First-principles data

We ran HSE on a vacancy on the Al sublattice of AlN (charge -3) (remark: a lower structure may have been missed; this charge state may not be the stable one) and found that its radial distance r from the vacancy site to each of the 3 nearest N atoms is 2.07 Å and its vacancy–N distance (4th nearest N atom) is 2.23 Å.